Simulation summary

## amorphous InGaZnO4 of low density (5.24 g/cm³), Ga atom (bonded to 4 O; 3.16 Å from the defect) at an O vacancy holding one H (charge -1; as H on metal; the missing O was bonded to 2 Ga and 1 Zn; nearest metals Ga at 2.0 Å, Ga at 2.2 Å, In at 2.6 Å, Zn at 2.6 Å and Ga at 3.3 Å)
r2SCAN results
remark: such values missed their lab check; a learned potential made the glass; it may ionize in a larger cell; metals trap two of the electrons, and in HSE06 such forms are almost never as stable as charge +1; the sign means little, as η is near 1
quadrupole coupling C_Q of ⁷¹Ga: 16.7 MHz
field-gradient asymmetry η: 0.94

## single gas-phase pair of neutral Co and I atoms, lowest electronic state identified
scalar-relativistic r²SCAN results
energy of the next electron configuration found above the lowest (0.35 Å apart): 0.94 eV
energy of the next electron configuration found above the lowest (0.4 Å apart): 0.75 eV
energy of the next electron configuration found above the lowest (1.2 Å apart): 0.11 eV
energy of the next electron configuration found above the lowest (1.3 Å apart): 0.74 eV
energy of the next electron configuration found above the lowest (1.4 Å apart): 0.45 eV
energy of the next electron configuration found above the lowest (1.5 Å apart): 0.14 eV

## interstitial Mo in amorphous In2O3, averaged over the lowest-energy site in each cell
PBEsol on r²SCAN geometries results
remark: not checked against measurements; a learned potential made the glass; charge or spin leaves the guest in some cells; a charge between them is left out, as it didn't stay on the guest; inside a band
transition level above valence band (+6/0): 1.42 eV

## reaction P(SH)3(g) + e⁻ → P(SH)2⁺(g) + SH⁻(g) + e⁻
PBE0-D3(BJ)//ωB97X-D3(BJ) results
remark: not checked against measurements
thermochemical threshold energy at 0 K: 7.81 eV

## clean Mo(110) surface, surface Mo atom (bonded to H and 10 Mo; level with the adsorbate-free surface's top heavy atom; one of 3 alike) beside adsorbed atomic H, surface concentration Γ = 0.89 nm⁻²
r²SCAN+rVV10 results
bond length Mo-H: 2.03 Å
shortest bond length Mo-Mo: 2.66 Å
longest bond length Mo-Mo: 3.14 Å

## metal–ferroelectric–metal stack (P4mm BaTiO3 (001) film, CoAl (001) electrodes with Co termination, short-circuited), 16 cation planes thick, ending in TiO2 below and BaO above, CsCl-type CoAl strained to fit the film, abrupt single-domain model, polarized toward the top interface, planes counted from the interface that the polarization points away from
r²SCAN+rVV10 results
remark: not checked against measurements
density of states at the Fermi level in cation plane 1: 0.19 per eV per cation
density of states at the Fermi level in cation plane 2: 0.0073 per eV per cation
density of states at the Fermi level in cation plane 3: 0.016 per eV per cation
density of states at the Fermi level in cation plane 4: 0.00024 per eV per cation
density of states at the Fermi level in cation plane 5: 0.0016 per eV per cation
density of states at the Fermi level in cation plane 6: 2.2e-05 per eV per cation

## dissociation of adsorbed CH3CH(CH3)NCCH3 into CH3C(CH3)NCCH3* and H* on Si-terminated CoSi2(111)
r²SCAN+rVV10//rev-vdW-DF2 results
remark: not checked against measurements
reaction energy (each species adsorbed separately): 0.62 eV

## ordered Na0.5Li2.5Sn2 [R3m, rhombohedral], DFT-r2SCAN optimised crystal structure
r2SCAN results
ballistic conductance per area (across the (0001) plane): 0.183 ×10¹⁵ S/m²
ballistic conductance per area (across the (10-10) plane): 0.205 ×10¹⁵ S/m²
ballistic conductance per area (across the (11-20) plane): 0.208 ×10¹⁵ S/m²
ballistic conductance per area (across the (10-11) plane): 0.203 ×10¹⁵ S/m²

## wurtzite GaN [P63mc], Cu on Ga's site, net spin 1 μB at charge -1 and 0 μB at charge -2
DD-r²SCAN results
mass-weighted displacement ΔQ between the charge states (-1/-2): 1.03 amu^½ Å
largest displacement of an atom between the charge states (-1/-2): 0.14 Å

## clean Ir(111) surface, surface Ir atom (bonded to 9 Ir, and to N of the adsorbate; 0.2 Å above the adsorbate-free surface's top heavy atom) beside intact adsorbed SiMe3(NMe2), surface concentration Γ = 0.98 nm⁻²
r²SCAN+rVV10 results
shortest bond length Ir-Ir: 2.73 Å
longest bond length Ir-Ir: 2.80 Å
bond length Ir-N (to the adsorbate): 2.31 Å

## wurtzite Al0.75Sc0.25N with Hf on 2.08% of the cation sites and C on 2.08% of the anion sites, stress-free, one quasi-random Al35Sc12HfCN47 cell
r2SCAN results
longitudinal sound speed along c at open circuit: 8.97 km/s

## SiClF3* decomposition to SiF3* + Cl* on the Si termination of C49-TiSi2(021) in the a < c < b cell setting
RPBE//rev-vdW-DF2 results
remark: not checked against measurements
reaction energy (each species adsorbed separately): -0.60 eV

## vapor-phase conversion of NbCl5 to Nb(N(CH3)2)Cl4 by ligand exchange with SiH3N(CH3)2 (byproduct SiH3Cl)
PBE0-D3(BJ)//ωB97X-D3(BJ) results
remark: not checked against measurements
activation enthalpy at 298 K (from separated reactants, singlet path): 14.0 kJ/mol

## gas-phase reaction e + Te(SH) → Te⁺ + SH + 2e
CCSD(T)//ωB97X-D3(BJ) results
remark: not checked against measurements
thermochemical threshold energy at 0 K: 11.04 eV

## capture of a free electron by vapor-phase In(SiH3)2 with dissociation to In(SiH3)⁻ + SiH3
ωB97M-V//ωB97X-D3(BJ) results
remark: not checked against measurements
thermochemical threshold energy at 0 K: 0.59 eV

## amorphous ZrSiO4, reaction Zr-O + H2O → Zr-OH + H-O of one molecule with one Zr-O bond, at one 2.02 Å bond picked for a low product, with the attacked Zr bonded to 6 O, and the leaving O to 3 Zr at angles of 92° and 159° to the bond, in the product
r²SCAN+rVV10 results
remark: a learned potential made the glass; other bonds change too; the attacked bond doesn't fully break
Bader charge of the attacked Zr: 2.77 e
Bader charge of the leaving O: -1.31 e
Bader charge of the molecule's O: -1.31 e
Bader charge of the transferred H: 0.64 e